Calculated properties

wurtzite AlN with Lu on 8.33% of the cation sites ((0001) film at 0% biaxial strain, one quasi-random Al44Lu4N48 cell, lowest unconstrained path found for polarization reversal in 48 formula units) was studied in HSE06 on r2SCAN+rVV10 geometries, where its theoretical band gap (at the transition state) equals 4.74 eV. Within r2SCAN ΔSCF, Ga on Si's site in 4H-SiC (P63mc) (4H polytype, charge -1, on the Si site with 4 C at 1.89 to 1.90 Å, atom: Si with 4 C at 1.84 to 1.90 Å, 3.1 Å from the defect) (remark: such values missed their lab check; the frozen core may make Si's shifts 10 to 20% too large) is found to have a Si 2p binding energy shift with respect to the corresponding site in the pristine bulk of -0.51 eV, a Si 2p BE shift referenced to the mean over Si sites in the pristine host of -0.50 eV, an initial-state term of ΔE_B(Si 2p) (defective minus perfect crystal, same site) of -0.52 eV and a final-state term of the Si 2p CLS (referenced to the equivalent site in the defect-free bulk) of 0.01 eV. Within detailed balance with unit sticking on rev-vdW-DF2, CH₂CHCCH/CoAl(110) with mixed Al/Co termination (remark: this method missed its lab check on binding energies) is found to have a log10(k_d/s⁻¹) for desorption at 200 °C of -13.9, a log10(k_d/s⁻¹) for desorption at 300 °C of -8.0 and a log10(k_d/s⁻¹) for desorption at 400 °C of -4.0. the Σ21 (4-21)[11-2] symmetric tilt grain boundary in bcc W was studied in DFT (r2SCAN) (remark: not checked against measurements), where its separation work equals 5.10 J/m². Within PBE0-D3(BJ)//ωB97X-D3(BJ), the gas-phase silylation InCp + SiH4 → In(SiH3) + CpH (remark: not checked against measurements) is found to have a molar reaction enthalpy Δ_rH at T = 298 K of 143.9 kJ mol⁻¹. Within PBE0-D3(BJ)//ωB97X-D3(BJ), the dissociative attachment process e + RhBr₄ → Br⁻ + RhBr₃ in the gas phase (remark: not checked against measurements; a ground state's spin is unsure) is found to have a thermodynamic threshold energy at 0 K of -1.47 eV. Within DFT (PBEsol), an anatase TiO₂ supercell of 8 formula units with 1 La and 1 V substituting for Ti (minimum-energy configuration among those examined, symmetry P1, at zero applied stress) (remark: not checked against measurements; functionals give different space groups) is found to have a min. optical phonon freq. at Γ (24 atoms/cell, no NAC) of 29 cm⁻¹ and a highest optical phonon frequency at q = 0 (24-atom cell, no non-analytical correction) of 871 cm⁻¹. Bi-doped SiGe (F-43m, 3.7×10²⁰ cm⁻³, 1.56% of Si sites substituted) (ordered alloy supercell, periodic charge-neutral doping, pristine r2SCAN lattice constants, SOC not included) was studied in TASK on r2SCAN geometries (remark: not checked against measurements; the mass is rough, as the band is strongly mixed), where its band velocity renormalization v/v_undoped at the Fermi surface (corrected for Brillouin-zone folding) equals 0.93. The reaction MoCl5 → MoCl4* + Cl* at a full inhibitor layer of aniline (bound by aniline → C6H6N* + ½ H2; 3.4 per nm²) on bare WC(0001), ending in W (surface cell area 0.88 nm², p = 10 Pa) was studied in transition-state theory on optB88-vdW//r2SCAN+rVV10 (remark: not checked against measurements; each molecule is taken to wait as the bound ion; from a constrained structure, not a true saddle; the adsorbed precursor is ionized, so this holds only at about one per cell; the top may be a constrained point on the way into the layer; with estimated vibrations), where its Arrhenius activation energy of the reaction from the adsorbed state at 400 °C equals 0.91 eV and its decadic logarithm of the rate coefficient in s⁻¹ for reaction out of the adsorbed state at 400 °C equals 4.2. An In atom (bonded to 5 O; 3.30 Å from the defect) at an O vacancy holding two H (charge +2; as one H on metal and a hydroxyl; the missing O was bonded to 3 In; nearest metals In at 2.1 Å, In at 2.1 Å, In at 2.3 Å, In at 3.4 Å and In at 3.6 Å) in amorphous In-Zn oxide (In:Zn = 5:1) was studied in HSE06 on r2SCAN geometries (remark: such values missed their lab check, which had only other elements; a learned potential made the glass; includes a lasting rearrangement of the glass), where its C_Q (e²qQ/h) of ¹¹⁵In equals 374 MHz. interstitial H in amorphous In-Ga-Zn-O with an In:Ga:Zn atomic ratio of 1:4:1 (simulation cell of 174 atoms, sample ID 1) was studied in HSE06 (relaxed in HSE06) + transition-state theory with r2SCAN prefactors (remark: a learned potential made the glass; the activation energy is too high, to judge by measurements), where its log10 D (cm²/s) at 100 °C, q = +1 equals -17.4, its log10 D (cm²/s) at 200 °C, q = +1 equals -14.1, its log10 D (cm²/s) at 300 °C, q = +1 equals -11.9 and its log10 D (cm²/s) at 400 °C, q = +1 equals -10.5. the gas-phase dissociation WF5(NEtMe)⁻ → WF5 + NEtMe⁻ was studied in ωB97M-V//ωB97X-D3(BJ) (remark: not checked against measurements), where its dissociation energy at 0 K equals 5.07 eV.